When Si occupying the Ni sublattice at the Σ9 (221)[1-10] symmetric tilt boundary of CsCl-structured NiAl (1.35 solute atoms per nm²) is calculated with RPBE (remark: not checked against measurements; a lower structure may exist), the E_seg at the most stable site vs. the same site type in bulk NiAl (negative if bound) is -1.54 eV.